cadmium telluride [F4̄3m, cubic], shear plane (001), shear direction [100], remaining stresses zero | DFT (r2SCAN) | stored elastic energy under 1.4% shear deformation: 0.4 meV/atom | stored elastic energy under 3.5% shear deformation: 2.7 meV/atom | stored elastic energy under 7% shear deformation: 10.8 meV/atom | stored elastic energy under 10.5% shear deformation: 24.3 meV/atom | stored elastic energy under 14% shear deformation: 43.3 meV/atom | stored elastic energy under 17.5% shear deformation: 67.8 meV/atom
amorphous indium zinc oxide with an atomic In:Zn ratio of 1:2, Zn atom (bonded to 4 O; 2.73 Å from the defect) at an O vacancy holding two H (charge +2; as one H on metal and a hydroxyl; the missing O was bonded to 1 In and 3 Zn; nearest metals Zn at 1.7 Å, In at 1.9 Å, Zn at 2.2 Å, Zn at 2.7 Å and In at 3.3 Å) | DFT (r2SCAN) (remark: not checked against measurements; a learned potential made the glass; without the cell's charged background, about 0.2 eV higher per unit of positive charge; with the core hole its sign may differ) | initial-state Zn 1s binding energy relative to the average for zinc in the defect-free film: 0.28 eV | initial-state Zn 1s core-level shift (CLS) from the same atom's binding energy in the pristine structure: 0.14 eV